Calculated properties

Within DFT-HSE06, W(i) migration in bixbyite scandium sesquioxide (path: the lowest for long-range travel, charge +2) (remark: not checked against measurements) is found to have a diffusion energy barrier of 2.91 eV and an activation volume for migration (positive when the barrier increases with pressure) of -1.7 Å^3. Ni on Ti's site in TiSi [Pnma] was studied in optB86b-vdW on r2SCAN geometries (remark: not checked against measurements), where its solution energy of Ni relative to bulk Ni and bulk Ti equals 2.26 eV. An In atom (bonded to 6 O; 3.63 Å from the defect) at interstitial H (charge -1; as H on metal; nearest metals In at 1.9 Å, In at 1.9 Å, Ga at 2.6 Å, In at 3.2 Å and Ga at 3.3 Å) in amorphous InGaO_x (In/Ga = 2/1) was studied in DFT-r2SCAN (remark: not checked against measurements; a learned potential made the glass; usually not the lowest form at this charge; includes a lasting rearrangement of the glass; without the cell's charged background, about 0.2 eV higher per unit of positive charge; with the core hole its sign may differ), where its initial-state In 1s binding energy relative to the average for indium in the defect-free film equals 0.62 eV and its In 1s binding energy shift in the initial-state approximation, relative to the same atom without the defect equals 0.00 eV. Within CCSD(T) with measured sublimation enthalpies and rev-vdW-DF2's formation energy of the solid, the deposition of MoSi2(s) from MoI4(g) and 12 SiH2Cl2(g), releasing 8 SiHCl3(g), 2 SiI2(g) and 8 H2(g) is found to have an enthalpy change of the reaction at 298 K of -1.92 eV. Within PBEsol ΔSCF on HSE06 geometries, an O atom (bonded to 1 C at 1.34 Å and 1 Si at 1.64 Å with an angle of 139°; bonded to the added C; 1.3 Å into the amorphous SiO2 from the interface) at interstitial C (charge -1; spin moment 1 μB; 1.2 Å into the amorphous SiO2 from the interface) in a stack of SiO2 on 4H-SiC(1-100) (remark: atoms' shifts narrowly missed their lab check; one small model of the interface; the mean of any spin-split line) is found to have an O 1s chemical shift from the average binding energy in the bulk-like region of the amorphous SiO2 in the absence of the defect of -0.72 eV. the gas-phase dissociative electron attachment e⁻ + SiMe2(OEt)2 → SiMe(OEt)2⁻ + CH3 was studied in CCSD(T)//ωB97X-D3(BJ) (remark: not checked against measurements), where its reaction threshold energy from thermochemistry at 0 K equals 2.86 eV. Within TASK, interstitial O near the interface of amorphous Al2O3 on amorphous In3GaZn2O8 (2.2 Å into the amorphous Al2O3 from interface 1, bonded to 1 Al + 1 In + 1 O at charge +2, bonded to 2 Al + 1 In at charge -2) (remark: one site in one model; the same calculation in HSE06 missed its lab check) is found to have a spacing of the (q/q−1) and (q+1/q) charge transition levels, U_eff = ε(q/q−1) − ε(q+1/q), at q = +1 of 1.60 eV. the reaction Cu(hfac)(cod)(g) + 8/3 NH3(g) → Cu(s) + cod(g) + 3/2 C2H2(g) + 2 CO(g) + 4/3 N2(g) + 6 HF(g) (cod: 1,5-cyclooctadiene, hfac: hexafluoroacetylacetonate) was studied in ωB97M-V with measured sublimation enthalpies (remark: this method missed its lab check), where its enthalpy change of the reaction at 298 K equals 3.03 eV. Within r2SCAN ΔSCF on r2SCAN+rVV10 geometries, a C atom (bonded to 3 H and Ga; one of 3 alike) of intact adsorbed GaMe3 on clean (100) surface of germanium with p(2×2) ordering of buckled dimers (coverage 0.78 per nm²) (remark: not checked against measurements; at best metastable, as a reacted form is lower) is found to have a chemical shift ΔE_b of the C 1s core level relative to C with 3 H and one Ga as bonded neighbours in an isolated Ga(CH3)3 molecule of -2.19 eV, an initial-state component of the C 1s core-level binding energy shift, referenced to C bonded to 3 H and Ga in isolated gas-phase GaMe3 of -0.29 eV and a screening (final-state) component of the C 1s XPS shift relative to C bonded to 3 H and Ga in free Ga(CH3)3 molecules of -1.90 eV. Within DFT-PBEsol, the band of the antisymmetric Si-H stretch of SiH2 bonded to Cl and Sn (one mode per cell) at the reacting site after the step SiH2Cl2(g) → SiH2Cl* + Cl* (at the two atoms of one dimer (bare Si and bare Sn)) on Si(001)-2×1 with all other surface sites capped by H (2.4 nm² cell) (remark: not checked against measurements; the product may have lower forms) is found to have an infrared intensity I_⊥ (per cell, field perpendicular to the surface plane) of 3.8 km/mol. Within PBEsol on r2SCAN geometries, the recoil ejection of AlCl from the surface of initially adsorbate-free Al(111) slab with Cl added at an areal density of 4.8 nm⁻² (kick along the outward normal to the group fragment of 1 Al and 1 Cl as a whole, which has 3 Al-Cl bonds to the surface and whose Al lies 2.08 Å below the highest atom, 0.83 nm² cell at 0 K) (remark: the same calculation in r2SCAN missed its lab check on differences between elements' cohesive energies) is found to have a frozen-atom removal energy (to take neutral fragment of 1 Al and 1 Cl far away with every atom frozen) of 5.52 eV. The tin impurity atom on the (111) facet of cobalt metal [Fm-3m] (unreconstructed, with the B step (close-packed, with a triangular microfacet), on the vicinal (332) surface with terraces 11.3 Å wide, one Sn per 7.3 Å of step, with Sn attached to the step as an adatom) was studied in r2SCAN+rVV10 on rescaled PBEsol geometries, where its μ(Sn) equals 0.1 μ_B. The band of the skeletal bend at C bonded to C and three F (mixed with the symmetric C-F stretch of CF bonded to C and two F; skeletal bend at C bonded to C and two O; the highest in wavenumber of 4 such; one mode per cell) at the reacting site after the step OH* + CF3COOH → O2CCF3* + H2O on hydroxylated monoclinic HfO2(-111) with terminal and bridging OH densities of 2.3 and 2.3 nm⁻² respectively (1.3 nm² cell) was studied in rev-vdW-DF2 (remark: not checked against measurements; the product may have lower forms), where its infrared intensity I_⊥ (per cell, field perpendicular to the surface plane) equals 28 km/mol. An O atom (bonded to 1 In, 1 Ga and 1 Zn; 2.57 Å from the defect) at an O vacancy holding two H (charge 0; as two H on metals; the missing O was bonded to 1 In, 1 Ga and 1 Zn; nearest metals Ga at 1.7 Å, Zn at 2.1 Å, In at 2.3 Å, Ga at 3.3 Å and Ga at 3.7 Å) in amorphous In-Ga-Zn-O (In:Ga:Zn = 1:4:1) was studied in DFT-r2SCAN (remark: such values missed their lab check; a learned potential made the glass; the sign means little, as η is near 1), where its ¹⁷O quadrupolar coupling constant C_Q equals -4.26 MHz and its asymmetry parameter η of the electric field gradient tensor equals 0.90. the aqueous equilibrium [MoO(OH)3(H2O)] + C4H6O6 ⇌ [MoO(C4H4O6)(OH)(H2O)2] + H2O (ligand, in any protonation state: L-tartrate) was studied in ωB97M-V/SMD//B3LYP-D4 with 12 explicit outer waters (remark: not checked against measurements, and ωB97M-V/SMD's mean absolute error on binding constants is 2.5 log units), where its decadic logarithm of K_eq at 25 °C equals 5.1 and its ΔG°_rxn(25 °C) equals -29.2 kJ mol⁻¹. Within rev-vdW-DF2, the Si2H6* → SiH3SiH2* + H* step on NiSi(111) with Ni/Si termination and a dmap precoverage of 1.9 nm⁻² (1.54 nm² cell, dmap: 1-dimethylamino-2-propoxide) (remark: this method missed its lab check on clean surfaces' barriers; the layer rearranges into a lower form than its reference; the layer has a lower arrangement that the search missed; the surface itself rearranges) is found to have a reverse activation barrier from the separately adsorbed products of 1.10 eV.